First-principles data

compound; space group; system; functional; remark; highest-frequency Γ mode without LO–TO splitting [cm^-1]
Cd4MgS4Se; R3m; +1.6% biaxial strain in the (11-20) plane; GGA-PBEsol; without LO-TO splitting; 350
SrMgO2; P4/nmm; -; GGA-PBEsol; without LO-TO splitting; 624
CdHg2Zn2Se5; R3m; -; r²SCAN; without LO-TO splitting; 223
beta-Al2TiO5; -; under uniaxial strain of -1% in the [001] direction; GGA-PBEsol; without LO-TO splitting; 876
NaCuHgSnSe4; I-4; +2.4% biaxial (110) strain at constant perpendicular cell length; GGA-PBEsol; without LO-TO splitting; 201
WIr4Al5; P4/mmm; -; MACE-MPA-0 (machine-learned potential); without LO-TO splitting; 383
ScAlWO6; P312; -; GGA-PBEsol; without LO-TO splitting; 814
MgAg2SiS4; I-42m; -; PET-OMat-S+D3(BJ) (machine-learned potential); without LO-TO splitting; 505